First-principles data

compound	system	theory	remark	initial-state average ICOHP of the back bonds to N left unbroken, for surface Si that gains 1 added Cl neighbors [eV]	final-state average ICOHP of the unbroken back bonds to N of surface Si atoms having 1 added Cl neighbors [eV]
initially bare β-Si3N4(10-10), after adsorbing 6.0 Cl per nm²	1.32 nm² cell	r2SCAN+rVV10	a rebuilt layer, which a real surface needn't reach; from a provisional projection	-9.27	-7.94